Cu4AlGa3O8 (C2/m) by SevenNet-l3i5 (machine-learned potential) => isotropic aggregate VS 3.172 km s⁻¹, ΘD (elastic) 475.6 K
AgCo4MnTe7Se (R3m) by MACE-MPA-0 (machine-learned potential) => isotropic aggregate VS 1.871 km s⁻¹, ΘD (elastic) 220.3 K
RbNa2Au3BiSb (R3m) by DFT-PBEsol => isotropic aggregate VS 1.344 km s⁻¹, ΘD (elastic) 149.1 K
CdHgZn2S3Se (Cm) by Stillinger-Weber (force field) => isotropic aggregate VS 2.366 km s⁻¹, ΘD (elastic) 276.4 K
AgZnCdGaTe4 (Pm) by PET-MAD-S 1.6 (machine-learned potential) => isotropic aggregate VS 1.590 km s⁻¹, ΘD (elastic) 168.4 K
CsRbMgI4 (I4mm) by PET-OMAD-S (machine-learned potential) => isotropic aggregate VS 0.995 km s⁻¹, ΘD (elastic) 94.76 K
CaZnP (C2/m) by N12 => isotropic aggregate VS 2.978 km s⁻¹, ΘD (elastic) 363.6 K
InAl3As2Sb2 (Cm) by DFT-PBEsol => isotropic aggregate VS 2.544 km s⁻¹, ΘD (elastic) 280.7 K
Cs7NaTe8 (Cm) by PET-OMat-S+D3(BJ) (machine-learned potential) => isotropic aggregate VS 1.228 km s⁻¹, ΘD (elastic) 116.5 K
Nb5MoPt2 (P-4m2) by SevenNet-0 (machine-learned potential) => isotropic aggregate VS 1.987 km s⁻¹, ΘD (elastic) 258.8 K
RhPd4Ni4 (I4/mmm) by DFT (r2SCAN) => isotropic aggregate VS 2.619 km s⁻¹, ΘD (elastic) 371.2 K
Ta8Rh2GaSn (P422) by DFT-PBEsol => isotropic aggregate VS 2.011 km s⁻¹, ΘD (elastic) 261.2 K
Mn4CoNi3 (Fmm2) by MEAM (force field) (remark: not the ground state) => isotropic aggregate VS 2.717 km s⁻¹, ΘD (elastic) 400.2 K
RbNa4I5 (C2/m) by DFT-PBEsol => isotropic aggregate VS 1.423 km s⁻¹, ΘD (elastic) 143.3 K
Co6AlAgCu6 (Pm) by EAM (force field) => isotropic aggregate VS 2.070 km s⁻¹, ΘD (elastic) 300.4 K
AgAu3Sn (Cm) by DFT (r2SCAN) => isotropic aggregate VS 0.869 km s⁻¹, ΘD (elastic) 111.2 K
FeCoPd2Ni5 (Cm) by PET-OMat-S (machine-learned potential) => isotropic aggregate VS 2.855 km s⁻¹, ΘD (elastic) 415.0 K
Pd6InSn7 (Cm) by PET-OMAD-S (machine-learned potential) => isotropic aggregate VS 1.749 km s⁻¹, ΘD (elastic) 214.0 K
VCr5Mo (P21/m) by MACE-MPA-0 (machine-learned potential) => isotropic aggregate VS 3.627 km s⁻¹, ΘD (elastic) 519.0 K
Ca3SnSe4 (Pm-3m) by PET-MAD-S 1.6 (machine-learned potential) => isotropic aggregate VS 2.740 km s⁻¹, ΘD (elastic) 303.7 K
Ru2OsP12 (P1) by PET-OMAD-S (machine-learned potential) => isotropic aggregate VS 4.138 km s⁻¹, ΘD (elastic) 549.9 K
YLu5Ru4Ni2 (I4/mmm) by DFT (r2SCAN) => isotropic aggregate VS 2.228 km s⁻¹, ΘD (elastic) 281.6 K
Zr7TiCo2Ag6 (I4mm) by MACE-MPA-0 (machine-learned potential) => isotropic aggregate VS 1.833 km s⁻¹, ΘD (elastic) 232.0 K
ZrTi3Ge2 (Fmm2) by MACE-MPA-0 (machine-learned potential) => isotropic aggregate VS 3.289 km s⁻¹, ΘD (elastic) 424.0 K
Pt4Cu2InGa (I4/mmm) by DFT (r2SCAN) => isotropic aggregate VS 2.186 km s⁻¹, ΘD (elastic) 297.7 K
Ti4Ni3PtGe4 (P-43m) by SevenNet-0 (machine-learned potential) => isotropic aggregate VS 2.053 km s⁻¹, ΘD (elastic) 274.7 K
Hf2ZrCo (Cmc21) by SevenNet-l3i5 (machine-learned potential) => isotropic aggregate VS 1.493 km s⁻¹, ΘD (elastic) 187.1 K
TiCu2Ag2Al (Amm2) by PET-MAD-S 1.6 (machine-learned potential) => isotropic aggregate VS 2.234 km s⁻¹, ΘD (elastic) 305.9 K
TaNb3Cr4B8 (Cm) by MACE-MPA-0 (machine-learned potential) => isotropic aggregate VS 4.652 km s⁻¹, ΘD (elastic) 712.8 K
Ba6Zn3InGe4 (C2) by PET-MAD-S 1.6 (machine-learned potential) => isotropic aggregate VS 1.893 km s⁻¹, ΘD (elastic) 198.0 K
Nb4Mn4Ru4Al3Ga (P-43m) by MACE-MPA-0 (machine-learned potential) => isotropic aggregate VS 3.545 km s⁻¹, ΘD (elastic) 483.1 K
BeZn2Hg2Te5 (P1) by SevenNet-l3i5 (machine-learned potential) => isotropic aggregate VS 1.636 km s⁻¹, ΘD (elastic) 174.1 K